formula & space group & case & method & remark & quadrupole coupling constant C$_Q$(²⁷Al) [MHz] & N↑ − N↓ in the atom's Voronoi cell [electrons] \\
\hline
alpha-Al2O3 & R-3c & vacancy of Al, charge +1, spin 1, about C1 symmetry, nucleus: Al with 6 O at 1.82 to 1.98 Å, 1.93 Å from the atom with the most spin & PBEsol on HSE06 geometries & the state is in doubt & 3.28 & -0.003 \\